First-principles data

In experiments on ZnSnP2 (chalcopyrite, I-42d), the electron affinity is 4.25 eV. LDA gives chalcopyrite zinc tin phosphide (110) (I-42d) (5.9 Å thick film) an electron affinity of 5.32 eV. PBE predicts that ordered Zr0.5Ti0.5N (110) (P4/mmm) (6.7 Å thick film) has a surface energy of 1.20 J/m2. PBEsol+D3(BJ) predicts that an atomically thin sheet of Bi6Te5SSe3 (remark: doubtful: the cell and its end members may not have kept one structure) has an energy of mixing from Bi2Te2Se and Bi2S2Se as such sheets of 9.822 meV/atom. PBE predicts that phosphorus on the sulfur site (P_S) (next to 3 Be and 1 Zn) in BeZnS2 (P3m1) (-3% biaxial strain in the (0001) plane, 1/18 doping) has a substitution energy of 2.50 eV.